Calculated properties

According to HSE06, tetragonal YSc2InAs4 (space group I4/mmm, no. 139) has a calculated band gap E_g of 0.00 eV. At the PET-OMat-S (machine-learned potential) level, orthorhombic Hf2ZrTaO8 (space group Amm2, no. 38) (-3% uniaxial strain parallel to [010]) shows a volume of 11.0 A^3/atom. At the PBEsol level, monoclinic Ir4GeSi3 (space group Pm, no. 6) shows an average of the 10 shortest interatomic distances from the Ir site of 2.665 Å. According to LDA, CrTaS4 (space group P-6m2) (+4.5% biaxial strain in the (0001) plane) has an electronic density of states near the Fermi level (within about 0.2 eV) of 0.617 states/eV per atom. According to BLYP, orthorhombic Sn2GeSiO8 (space group Pmmm, no. 47) (remark: doubtful) has a VRH shear modulus G of 80.83 GPa, an E_VRH of 206.8 GPa, a Poisson's ratio (Voigt–Reuss–Hill average) of 0.280, a v_L (polycrystal) of 6.866 km/s, a S-wave velocity of the polycrystalline material of 3.798 km/s and an elastic-constant Debye temperature T_D of 557.9 K. At the PBE+SOC level, orthorhombic Ag3Hg3Sn2 (space group Pmm2, no. 25) (remark: doubtful: it includes the strain energy of another functional's geometry) shows a formation energy of -0.08 eV per atom. According to MACE-MPA-0 (machine-learned potential), orthorhombic YCuNi4 (space group Cmmm, no. 65) has a volume of 13.9 A^3/atom. According to PBEsol, trigonal ZrTi2N3 (space group P-3m1, no. 164) has an electronic density of states near the Fermi level (within about 0.2 eV) of 0.370 states/eV per atom. At the PBE level, monoclinic Pt3PdGe2Si2 (space group Pm, no. 6) ((010) plane strained biaxially by +1.5%, remaining dimensions unchanged) shows an electronic density of states near the Fermi level (within about 0.2 eV) of 0.281 states/eV per atom. At the PBE0@PBE level, orthorhombic Mg2H2SiO5 (space group Imm2, no. 44) shows a calculated minimum direct band gap of 7.229 eV. At the PBEsol level, B2 RuAl (space group Pm-3m, no. 221) (-0.75% equibiaxial strain in (111)) shows a softest optical mode frequency at q = 0 (negative if unstable) of 317.8 cm^-1. According to PBE, rhombohedral Li2TaNbO6 (space group R3, no. 146) (R3 ordered phase, 23% dissimilar pairs) (remark: doubtful: it includes the strain energy of another functional's geometry) has an energy relative to the R3 ordering with 100% unlike pairs of 145.6 meV/atom.